Simulation summary

rev-vdW-DF2 gives CO* decomposition to C* and O* over carbon-covered Mo(110) (8.9 C adatoms per nm²) (1.12 nm² cell) (remark: the layer has a lower arrangement that the search missed; the surface itself rearranges; the layer rearranges into a higher form than its reference, and a lower one may exist; may include a further rebuilding of the surface) a d(C–O) at the transition state for the bond being cleaved of 1.82 Å, a ν‡ (magnitude of the imaginary frequency, fixed slab) of 476 cm-1, a net charge on the adsorbate at the saddle point (Bader partitioning) of -1.64 e and a zero-point energy correction to the forward activation energy of -0.03 eV.
DFT (r2SCAN) predicts that an O atom (neighbours Ga at 1.84 Å (which has 4 O), Ga at 1.93 Å (4 O), Ga at 1.95 Å (4 O); 2.48 Å from the defect) at an O vacancy (charge +1; the missing O was bonded to 1 In and 2 Ga; nearest metals In at 1.9 Å, Ga at 1.9 Å, Ga at 2.3 Å, Ga at 3.1 Å and Ga at 3.7 Å) in amorphous ternary oxide containing indium and gallium in a mole ratio of 1 to 2 (remark: a learned potential made the glass; this form is never the stable one in HSE06) has a s-projected atomic spin population (PAW sphere) of 0.009 electrons and a l = 1 projected spin population in the atom's PAW augmentation sphere of 0.042 electrons.
B3LYP-D4/C-PCM predicts that SiH(SiH₃)₂–OH in an aqueous environment (before any attack on the bond shown by the dash) has a Si–O distance to the leaving group of 1.676 Å.
PBEsol ΔSCF on r2SCAN+rVV10 geometries predicts that a hydroxylated α-Al₂O₃(0001) substrate with 5.1 × 10¹⁴ terminal and 5.1 × 10¹⁴ bridging OH groups per cm² (remark: its calibration, in a metal, may not carry over) has an Al 2p3/2 core-level binding energy of an interior atom about 6 Å below the surface (relative to vacuum, calibrated against one experimental peak) of 79.46 eV.
ωB97M-V//ωB97X-D3(BJ) predicts that the gas-phase dissociation CpH⁺ → Cp + H⁺ (parent molecule: cyclopentadiene) (remark: not checked against measurements) has an energy of dissociation at 0 K of 8.60 eV.
DFT (r2SCAN) gives AuAl2 [Fm-3m] (fluorite-type structure, in tension along [110], other stresses relaxed) an ε_trans along [001] at ε_axial = +15% of -5.2 %, an ε_trans along [001] at ε_axial = +17.5% of -5.8 %, an ε_trans along [001] at ε_axial = +20% of -6.2 %, an ε_trans along [001] at ε_axial = +22.5% of -6.5 % and an ε_trans along [001] at ε_axial = +25% of -6.5 %.
harmonic transition-state theory on rev-vdW-DF2 gives the reaction Rh(cod)(Cp)* → Rh(cod)* + (Cp)* on Rh(111) (cod: 1,5-cyclooctadiene) (remark: this method missed its lab check on barriers; the path may rise further; only an estimate, as no saddle converged) a log10 of the forward rate coefficient in s⁻¹ at 200 °C of 7.8, a log10 of the forward rate coefficient in s⁻¹ at 300 °C of 8.6, a log10 of the forward rate coefficient in s⁻¹ at 400 °C of 9.2, a log10 of the reverse rate constant in s⁻¹ at 300 °C, per site at unit coverages of -9.4 and a log10 of the reactive sticking coefficient at 300 °C of 0.0.
harmonic transition-state theory on rev-vdW-DF2 predicts that the fragmentation of surface-bound SiClOCH(CH₂N(CH₃)₂)(CH₃) into SiCl and 1-dimethylamino-2-propanolate (dmap) adsorbates on δ-Ni₂Si(100) with nickel termination (lattice constants b < a < c) (dmap: 1-dimethylamino-2-propoxide) (remark: this method missed its lab check on barriers; the barrier may be far too high, as the path may not begin at the reactant's lowest pose) has a log10 of the forward rate coefficient in s⁻¹ at 200 °C of 0.9, a log10 of the forward rate coefficient in s⁻¹ at 300 °C of 2.9, a log10 of the forward rate coefficient in s⁻¹ at 400 °C of 4.3 and a log10 of the reverse rate constant in s⁻¹ at 300 °C, per site at unit coverages of 6.6.
r2SCAN+rVV10//rev-vdW-DF2 gives Cu(CF3C(O)CC(CF3)O)(cod) adsorbed on Al-terminated θ-CuAl2(001) (cod: 1,5-cyclooctadiene) (remark: the same calculation in rev-vdW-DF2 missed its lab check; some starts fell apart, so it may be short-lived) an E_form (ref. Cu(s), CH₄(g), H₂O(g), HF(g), H₂(g)) of 16.52 eV.
rev-vdW-DF2 predicts that Cu_2/α-cristobalite SiO₂(101), Cl coverage 4.9 per nm² (lowest form found, unreacted with the surface) (remark: the same calculation in r2SCAN+rVV10 missed its lab check) has a cluster binding energy per atom vs. separated adatoms on the surface (positive = bound) of 1.26 eV, a detachment energy of one atom to an isolated adatom of 2.52 eV, an energy per metal atom referenced to the bulk phase of the metal of 2.15 eV and a binding energy per atom relative to free atoms (positive = bound) of 1.45 eV.
PBEsol + Boltzmann transport with electron-phonon scattering predicts that L12 PdCu3 [Pm-3m] (remark: the same calculation in r2SCAN missed its lab check on Hall coefficients for a constant mean free path) has a low-field ordinary Hall constant at 295 K (positive if hole-like) of -0.650 ×10⁻¹⁰ m³/C and a phonon-limited μH(295 K) of 25 cm²/(V s).
rev-vdW-DF2 gives the reaction Ir(CH2CHCH2)3(g) + 18 H2O(g) → Ir(s) + 9 CO2(g) + 51/2 H2(g) (remark: this method missed its lab check, putting depositions too far uphill) a reaction energy (electronic) of 7.09 eV, a reaction Gibbs energy at 200 °C with all gaseous species at partial pressures of 1 bar of -5.28 eV, a reaction Gibbs energy at 300 °C with all gaseous species at partial pressures of 1 bar of -6.92 eV and a reaction Gibbs energy at 400 °C with all gaseous species at partial pressures of 1 bar of -8.64 eV.
DFT (LDA) predicts that AlN (wurtzite), Sc content 41.7% of cation sites ((0001) film at -2% biaxial strain, one quasi-random Al28Sc20N48 cell, lowest unconstrained path found for polarization reversal in 48 formula units) (remark: not checked against measurements) has a polarization reversal barrier of 61.7 meV per formula unit.
rev-vdW-DF2 gives the reaction CH₃C(O)CHO* + O* → CH₃C(O)CO* + OH* on the Cu(111) surface a d(C–H) at the transition state for the bond being cleaved of 1.36 Å, a length of the forming H-O bond in the transition state of 1.32 Å, a ν‡ (magnitude of the imaginary frequency, fixed slab) of 1391 cm-1, a net charge on the adsorbate at the saddle point (Bader partitioning) of -1.49 e and a zero-point energy correction to the forward activation energy of -0.18 eV.
ωB97M-V//ωB97X-D3(BJ) gives the gas-phase dissociation Rh(allyl)3⁻ (rearranged) → Rh(allyl)2⁻ + allyl (remark: not checked against measurements) an energy of dissociation at 0 K of 0.65 eV.
DFT (r2SCAN) predicts that an O atom (bonded to 2 Ga and 1 Zn at 1.80 to 1.92 Å) in a-InGaZnO₄ (defect-free, quenched sample 1) (remark: such values missed their lab check; a learned potential made the glass) has a ¹⁷O quadrupolar coupling constant C_Q of 3.73 MHz and an asymmetry parameter η of the electric field gradient tensor of 0.19.